When a defect pair of a N-on-O antisite defect and an O-site vacancy in sinoite (disilicon dinitride oxide) (most stable geometry for each charge state) is calculated with DD-r2SCAN (remark: not checked against measurements), the relaxation volume in charge state 0 is -5.8 Å³. We ran r2SCAN meta-GGA on a defect pair of N in an interstitial position and a Si-site vacancy in ZrSi2 (zirconium disilicide) (space group Cmcm) (vacancy on the 4c Si site whose nearest neighbor is Si at 2.39 Å, in a hole beside the vacant site) and found that its relaxation volume V_rel calculated with a supercell of 216 lattice sites is 4.3 Å³, its nearest defect atom–Si distance is 1.76 Å, its d(N–vac) is 2.01 Å and its Q_Bader(N), defect atom is -1.95 e. When a defect pair of Ge on the Al site and La on the Al site in alpha-aluminium oxide (most stable geometry for each charge state) is calculated with HSE06 hybrid DFT (remark: not checked against measurements), the relaxation volume in charge state -1 with the Fermi level at the valence band maximum is 28.9 Å³, the relaxation volume of the defect with charge -1, electron chemical potential at the CBM is 20.7 Å³, the biaxial strain coefficient of the formation energy ((001) plane, tensile strain positive) in charge state -1, Fermi energy at the valence-band maximum is -1079 meV/%, the lowest slope of formation energy vs. tensile strain among defect orientations, uniaxial stress along [100], charge -1, Fermi level at the valence band maximum is -401 meV/% and the maximum strain derivative of the defect formation energy over orientations, uniaxial tension along [100], charge state -1, Fermi level at the VBM is -352 meV/%. We ran DD-r2SCAN on Ag on In's site in bixbyite In2O3 (space group Ia-3) (in its lowest form at each charge) (remark: not checked against measurements) and found that its relaxation volume in charge state 0 is 0.8 Å³, its minimum dE_f/dε over defect orientations for biaxial tensile strain in the (001) plane, charge state 0 is -39 meV/%, its max. slope of formation energy vs. (001) biaxial tensile strain across orientational variants of the defect, charge 0 is 11 meV/%, its minimum ∂E_form/∂ε over orientations, uniaxial tension along [110] with lateral relaxation, charge state 0 is -59 meV/% and its highest slope of formation energy vs. tensile strain among defect orientations, uniaxial stress along [110], charge 0 is 67 meV/%. When a defect pair of Ca on the Ga site and a N-site vacancy in wurtzite gallium(III) nitride (most stable geometry for each charge state) is calculated with r2SCAN meta-GGA (remark: not checked against measurements), the relaxation volume in charge state 0 is 6.7 Å³, the dE_f/dε for biaxial strain in the (001) plane, tension positive, q = 0 is -163 meV/%, the minimum ∂E_form/∂ε over orientations, uniaxial tension along [100] with lateral relaxation, charge state 0 is -71 meV/% and the highest slope of formation energy vs. tensile strain among defect orientations, uniaxial stress along [100], charge 0 is -22 meV/%. When a defect pair of Mg on the Zr site and Ti on the Zr site in baddeleyite (zirconium oxide) (most stable geometry for each charge state) is calculated with DD-r2SCAN (remark: not checked against measurements), the relaxation volume in charge state -2 with the Fermi level at the valence band maximum is -2.3 Å³, the relaxation volume of the defect with charge -2, electron chemical potential at the CBM is -2.9 Å³, the biaxial strain coefficient of the formation energy ((001) plane, tensile strain positive) in charge state -2, Fermi energy at the valence-band maximum is 69 meV/% and the strain derivative of the defect formation energy under uniaxial tension along [100], charge state -2, Fermi level at the VBM is -62 meV/%. We ran DD-r2SCAN on a defect pair of Al on the Si site and Ti on the Hf site in HfSiO4 (hafnium orthosilicate) (space group I41/amd) (most stable geometry for each charge state) (remark: not checked against measurements) and found that its relaxation volume in charge state +1 with the Fermi level at the valence band maximum is -1.0 Å³ and its relaxation volume of the defect with charge +1, electron chemical potential at the CBM is 2.9 Å³. When Zn on Cu's site next to a vacancy of O in Cu2O (space group Pn-3m) (in its lowest form at each charge) is calculated with HSE06 hybrid DFT (remark: not checked against measurements), the relaxation volume in charge state 0 is -13.9 Å³. When a defect pair of Al on the Si site and a C-site vacancy in beta-carborundum (most stable geometry for each charge state) is calculated with HSE06 hybrid DFT (remark: not checked against measurements), the relaxation volume in charge state 0 is 1.3 Å³, the minimum dE_f/dε over defect orientations for biaxial tensile strain in the (001) plane, charge state 0 is -65 meV/%, the max. slope of formation energy vs. (001) biaxial tensile strain across orientational variants of the defect, charge 0 is 56 meV/%, the minimum ∂E_form/∂ε over orientations, uniaxial tension along [110] with lateral relaxation, charge state 0 is -77 meV/% and the highest slope of formation energy vs. tensile strain among defect orientations, uniaxial stress along [110], charge 0 is 48 meV/%. We ran r2SCAN meta-GGA on a defect pair of N in an interstitial position and a Zr-site vacancy in intermetallic ZrAl (space group Cmcm) (remark: only metastable, as the same atoms are lower as a pair) and found that its relaxation volume V_rel calculated with a supercell of 192 lattice sites is -3.6 Å³, its nearest defect atom–Al distance is 1.99 Å and its d(N–vac) is 2.49 Å. When Br trapped at a vacancy of Ni in intermetallic Ni2Al3 (space group P-3m1) (Br in 7-fold Al coordination) is calculated with r2SCAN meta-GGA (remark: rough, from a coarse k-mesh), the trace of the relaxation volume tensor is 18.0 Å³. When He trapped at a vacancy of Al in intermetallic Ru2Al3 (space group I4/mmm) (energetically preferred Al site, 9 Al and 5 Ru in the coordination shell of He) is calculated with r2SCAN meta-GGA (remark: rough, from a coarse k-mesh), the trace of the relaxation volume tensor is -1.6 Å³.